DFT results

Calculations on CH3O on CO-precovered Ru(10-15) (8.9 CO/nm²) (1.35 nm² of surface per periodic cell) with rev-vdW-DF2 (remark: the layer rearranges into a higher form than its reference, and a lower one may exist; the search may have missed a lower arrangement of the layer) yield a q_Bader(ads) of -0.34 e, a ΔΦ (after minus before adsorption) of -0.45 eV and a highest adsorbate normal-mode frequency (harmonic approximation) of 3052 cm^-1.

Calculations on Hf(CH3O)(MeCp)2(NH3) adsorbed on Hf/N-terminated HfN(100) with rev-vdW-DF2 yield a q_Bader(ads) of -0.50 e, an adsorption-induced work function change at a coverage of one adsorbate per 1.54 nm² of -0.21 eV and a highest adsorbate normal-mode frequency (harmonic approximation) of 3351 cm^-1.

With rev-vdW-DF2, we obtain for AlH(CH3) adsorbed on Al-terminated θ-CuAl2(001) precovered with 1.1 iPr-amd per nm² (1.83 nm² cell, iPr-amd: N,N'-diisopropylacetamidinate) a q_Bader(ads) of -0.05 e, a ΔΦ (after minus before adsorption) of 0.09 eV and a highest adsorbate normal-mode frequency (harmonic approximation) of 3004 cm^-1.

Calculations on cyclo[C(CH3)(O)CHCCCH](ads) on Rh(100) with rev-vdW-DF2 yield a q_Bader(ads) of -0.88 e, an adsorption-induced work function change at a coverage of one adsorbate per 1.16 nm² of -0.53 eV and a highest adsorbate normal-mode frequency (harmonic approximation) of 3060 cm^-1.